DFT results

With PBE, we obtain for rock-salt TaC in Fm-3m (remark: doubtful) a density of states within about 0.4 eV of the Fermi level of 0.316 states/eV per atom.